First-principles data

We ran HSE06 on ordered Mo$_{0.75}$W$_{0.25}$C (Cm, monoclinic) and found that its enthalpy of formation is 0.3 eV atom⁻¹. We ran PBEsol on Ga$_2$InBAs$_4$ (Pm, monoclinic) and found that its enthalpy of formation is 0.0 eV atom⁻¹. We ran r²SCAN on HgNa$_2$Rb$_2$P$_2$ (R$\bar{3}$m, rhombohedral) and found that its enthalpy of formation is -0.4 eV atom⁻¹. We ran HSE06 on ordered Mg$_{0.25}$Cd$_{0.5}$Hg$_{0.25}$Te (Pm, monoclinic) and found that its enthalpy of formation is -0.6 eV atom⁻¹. When SrC$_6$ (R$\bar{3}$m, rhombohedral) is calculated with HSE06, the enthalpy of formation is -0.1 eV atom⁻¹. We ran MACE-MPA-0 (machine-learned potential) on In$_6$N$_2$P$_3$As (P3m1, trigonal) and found that its enthalpy of formation is 0.0 eV atom⁻¹. When BaSbAs (P3m1, trigonal) is calculated with PBEsol, the enthalpy of formation is -0.7 eV atom⁻¹. We ran HSE06 on In$_2$Rh (I4/mcm, tetragonal) and found that its enthalpy of formation is -0.5 eV atom⁻¹.